Simulation summary

We ran HSE06 on hexagonal Ti2AgPtGa2 (space group P-6m2) and found that its calculated band gap is 0.00 eV.

When InAl3As4 (space group P-43m) (+1.6% uniaxial strain along [001], other dimensions held) is calculated with HSE06, the calculated band gap is 2.09 eV.

We ran HSEsol on ZrPdZnIn (space group Imm2) and found that its calculated band gap is 0.00 eV.

When cubic CuAgZnIn (space group F-43m) is calculated with HSE06, the calculated band gap is 0.00 eV.

In experiments on Ga2O3 (β, C2/m), the band gap is 4.6 eV. When hexagonal gallium sesquioxide (Ga2O3) (space group P63/mmc) is calculated with LDA, the calculated band gap is 2.10 eV.

We ran HSE06 on tetragonal iron dioxide (FeO2) (space group P42nm) and found that its calculated band gap is 1.27 eV.

We ran HSEsol on Mg6La4CuAg (space group Fmm2) and found that its calculated band gap is 0.00 eV.

We ran HSE06 on Ti6O (space group P-31m) (+2% uniaxial strain along [11-20], other dimensions held) and found that its calculated band gap is 0.00 eV.

We ran r2SCAN0 on ScGaAl2N4 (space group P3m1) (+1% uniaxial strain along [0001], other dimensions held) and found that its calculated band gap is 5.00 eV.

We ran PBEsol on orthorhombic Ti3Pt3PbSi2 (space group Imm2) and found that its calculated band gap is 0.89 eV.

When triclinic MgGa2S3Se (space group P1) is calculated with HSE06, the calculated band gap is 3.54 eV.

We ran HSE06 on orthorhombic Na4In2PSb (space group Amm2) (fixed Na4Ag2PSb cell) and found that its calculated band gap is 0.00 eV.